First-principles data

At the r2SCAN+rVV10 level, RuO4 on bare alpha-MoO3(010) (molecular adsorption, coverage 0.77 nm⁻²) shows a minimum nonbonded Ru(ads)···O(surf) distance of 3.17 Å and a maximum adsorption-induced Ru–O bond length change of 0.008 Å.